trigonal V2CH2 (P-3m1, No. 164) by DFT-PBEsol -> volume 7.2 Å³/atom
triclinic W4MgO12 (P1, No. 1) by r2SCAN+U -> magnetic moment 0.00 μB/atom
tetragonal AlTa4TiGe2 (I4/mcm, No. 140) by DFT-r2SCAN -> magnetic moment 0.00 μB/atom
ScGa7P8 (F-43m) by r2SCANh (remark: without LO-TO splitting) -> highest zone-center phonon 401 cm-1